Q: What does SevenNet-l3i5 (machine-learned potential) give for WTiZrSnS8 (P-1, #2)?
A: The frequency of the lowest Γ-point optical mode (negative values denote imaginary frequencies) is -57.29 cm-1.